Computed values

AlCuSTe in Cc
functional: SevenNet-0 (machine-learned potential)
energy of formation: -0.55 eV per atom

ordered V2In0.5Ga0.5C in P-6m2
functional: DFT (PBEsol)
energy of formation: -0.51 eV per atom

CuMgSc in P-62m
functional: DFT (PBEsol)
energy of formation: -0.14 eV per atom

AlGeLa in P-6m2
functional: PET-OMat-S (machine-learned potential)
energy of formation: -0.71 eV per atom

GaMgPd in I4mm
functional: r2SCAN meta-GGA
energy of formation: -0.57 eV per atom

Hg4PbS5 in Imm2
functional: DFT-LDA
remark: doubtful: it includes the strain energy of another functional's geometry
energy of formation: -0.27 eV per atom

ordered In0.6Al0.4P0.4Sb0.6 in R3m
functional: DFT (PBEsol)
energy of formation: -0.10 eV per atom

CuInPd in P2_1/m
functional: r2SCAN+SOC
energy of formation: -0.32 eV per atom

AlGa3In2Sb6 in P3m1
functional: DFT-LDA
remark: doubtful: it includes the strain energy of another functional's geometry
energy of formation: -0.07 eV per atom

V4NiGa in Cmmm
functional: HSE06 hybrid DFT
energy of formation: -0.07 eV per atom

Ni2Ta in P6/mmm
functional: RPA@r2SCAN
energy of formation: -0.11 eV per atom

As2In3Sb in Pmn2_1
functional: revTPSS
remark: doubtful: it includes the strain energy of another functional's geometry
energy of formation: -0.11 eV per atom

CaInZn2 in Fm-3m
functional: optB88-vdW
remark: doubtful: it includes the strain energy of another functional's geometry
energy of formation: -0.28 eV per atom

Sn2YZn in I4/mmm
functional: r2SCAN meta-GGA
energy of formation: -0.42 eV per atom

Ru6SiZn in P4/mmm
functional: rMS-RPBEl
energy of formation: 0.04 eV per atom

boron monoselenide in R-3m
functional: rev-vdW-DF2
energy of formation: -0.16 eV per atom